Simulation summary

Within PBE0-D3(BJ)/SMD//B3LYP-D4 with no outer waters, the reaction [Sb(OH)3] + C2H2O4 ⇌ [Sb(C2O4)(OH)(H2O)] + H2O in aqueous solution (ligand, in any protonation state: oxalate) (remark: not checked against measurements, and ωB97M-V/SMD's mean absolute error on binding constants is 8.1 log units) is found to have a decimal logarithm of the equilibrium constant K at 25 °C of 5.3. Cl⁻ substitution at [GeCl3(OH)3]²⁻ in water (consuming H⁺ and giving [GeCl4(OH)2]²⁻ + H2O) was studied in ωB97M-V/C-PCM//B3LYP-D4 with no outer waters and a literature proton hydration energy (remark: not checked against measurements, and ωB97M-V/SMD's mean absolute error on binding constants is 8.1 log units), where its decimal logarithm of the equilibrium constant K at 25 °C equals 3.3. Within ωB97M-V/C-PCM//B3LYP-D4 with no outer waters, the binding of neutral C4H6O5 to [TaO(OH)3(H2O)2] in water yielding [Ta(C4H4O5)(OH)3(H2O)] and 2 H2O (ligand, in any protonation state: L-malate) (remark: not checked against measurements, and ωB97M-V/SMD's mean absolute error on binding constants is 8.1 log units) is found to have a decimal logarithm of the equilibrium constant K at 25 °C of 12.5. the aqueous equilibrium [Ti(OH)4(H2O)2] + HF ⇌ [TiF(OH)3(H2O)2] + H2O was studied in ωB97M-V/C-PCM//B3LYP-D4 with no outer waters (remark: not checked against measurements, and ωB97M-V/SMD's mean absolute error on binding constants is 8.1 log units), where its decimal logarithm of the equilibrium constant K at 25 °C equals 11.8. the aqueous equilibrium [TaO(OH)4(H2O)]⁻ + C6H8O7 ⇌ [Ta(C6H5O7)(OH)3]⁻ + 3 H2O (ligand, in any protonation state: citrate) was studied in ωB97M-V/SMD//B3LYP-D4 with no outer waters (remark: not checked against measurements, and ωB97M-V/SMD's mean absolute error on binding constants is 8.1 log units), where its decimal logarithm of the equilibrium constant K at 25 °C equals 20.2 and its standard Gibbs energy of reaction (ΔrG°) at 25 °C equals -115.4 kJ/mol. the aqueous equilibrium [TiO(OH)4]²⁻ + H3PO4 ⇌ [Ti(PO4)(OH)3(H2O)]²⁻ + H2O (ligand, in any protonation state: phosphate) was studied in PBE0-D3(BJ)/SMD//B3LYP-D4 with 12 explicit outer waters (remark: not checked against measurements, and ωB97M-V/SMD's mean absolute error on binding constants is 1.8 log units), where its decimal logarithm of the equilibrium constant K at 25 °C equals 11.3. the ligand exchange [SbCl2(OH)(H2O)] + Cl⁻ + H⁺ ⇌ [SbCl3(H2O)] + H2O in water was studied in r2SCAN-D4/SMD//B3LYP-D4 with no outer waters and a literature proton hydration energy (remark: not checked against measurements, and ωB97M-V/SMD's mean absolute error on binding constants is 8.1 log units), where its decimal logarithm of the equilibrium constant K at 25 °C equals 6.3. the aqueous equilibrium [TiO(OH)4]²⁻ + C3H4O4 ⇌ [TiO(C3H2O4)(OH)2]²⁻ + 2 H2O (ligand, in any protonation state: malonate) was studied in r2SCAN-D4/SMD//B3LYP-D4 with no outer waters (remark: not checked against measurements, and ωB97M-V/SMD's mean absolute error on binding constants is 8.1 log units), where its decimal logarithm of the equilibrium constant K at 25 °C equals 21.1.